T-phase (P42/nmc) HfO₂ (100) film with 8 layers of metal ions and vacuum on both sides, both surfaces with 1 × (2 Cl in place of one O) per 37 Å² cell each, indexed to a 3.6 Å × 3.6 Å × 5.2 Å cell; r2SCAN+rVV10 (remark: not checked against measurements); energy of the parent bulk crystal relative to the bulk monoclinic (P21/c) phase 127.8 meV per cation